Simulation summary

hexagonal Al5Sr (P6/mmm, #191), (10-10) surface plane by r2SCAN+rVV10 => vacuum work function 3.05 eV
tetragonal Hf2Si2Zr (P4/mbm, #127) by DFT-r2SCAN => density 9.21 g/cm³, energy relative to competing phases 23 meV/atom, atomization energy per atom 6.40 eV per atom, DOS at the Fermi level 0.68 per eV per atom
chalcopyrite cadmium silicon arsenide, (1 0 3) surface plane by DFT-r2SCAN => γ_surf 0.75 J/m²
dehydroxylated pyrophyllite (Al2O11Si4) (P-1, #2) by r2SCAN+rVV10 => bulk modulus K 57 GPa
AcN2 (C2/c) by DFT-r2SCAN => density 8.76 g/cm³, energy relative to competing phases -71 meV/atom, atomization energy per atom 5.30 eV per atom, DOS at the Fermi level 0.55 per eV per atom
rhombohedral CrGeTe3 (chromium germanium telluride) (R-3, #148) by DFT-r2SCAN => G 14 GPa, Young's modulus 35 GPa
Ta (Pm-3n) by r2SCAN+rVV10 => density 16.38 g/cm³, atomization energy per atom 8.32 eV per atom, DOS at the Fermi level 0.489 per eV per atom; vs measured: Ta (Im-3m): density 16.7 g/cm³, cohesive energy 186.9 kcal/mol, or 8.105 eV per atom
tetragonal BiIn7K2 (P4mm, #99) by r2SCAN+rVV10 => formation energy from the elements -0.23 eV per atom
rhombohedral Cl2PPu2 (R-3m, #166) by r2SCAN+rVV10 => formation energy from the elements -1.98 eV per atom
monoclinic Cr4O32P8RuSn3 (Cm, #8) by r2SCAN+U => cell volume per atom 11.7 Å³ per atom
triclinic Ca4N4Zr (P-1, #2) by DFT-r2SCAN => magnetization M 0.00 Bohr magnetons per atom
trigonal GeO88Sr7Ta32 (P312, #149) by DFT-HSE06 => computed E_g^SOC 4.29 eV